DFT results

With r2SCAN+SOC, we obtain for MgIr2ZnGa2 in P-3m1 a formation energy from the elements of -0.36 eV per atom. With revTPSS, we obtain for SnSbO$_2$I in I4mm a formation energy from the elements of -1.16 eV per atom. Calculations on SrSnS$_2$ in Cm with LDA (remark: doubtful: it includes the strain energy of another functional's geometry) yield a formation energy from the elements of -1.41 eV per atom. With PET-OMAD-S (machine-learned potential), we obtain for WRh in P4/nmm a formation energy from the elements of -0.05 eV per atom. Calculations on Tl$_3$ClBr$_2$ in Immm with r2SCAN yield a formation energy from the elements of -1.09 eV per atom. With RPA@r2SCAN, we obtain for LiMgPdSn-type TiFeCoAl a formation energy from the elements of -0.51 eV per atom. With PBEsol, we obtain for barium platinate in P6$_3$mc a formation energy from the elements of -1.61 eV per atom. With r2SCAN, we obtain for PbCd$_4$SeTe$_4$ in I4/mmm a formation energy from the elements of -0.45 eV per atom. Calculations on Zn2Hg2SeTe3 in Pmm2 with r2SCAN yield a formation energy from the elements of -0.40 eV per atom. With PBEsol, we obtain for BeZnSn2As4 in I-42m a formation energy from the elements of -0.15 eV per atom. With PBEsol, we obtain for LiBeSb in F-43m a formation energy from the elements of -0.17 eV per atom. With PBEsol, we obtain for BeRu$_3$Ti$_4$ in Im$\bar{3}$m a formation energy from the elements of -0.58 eV per atom.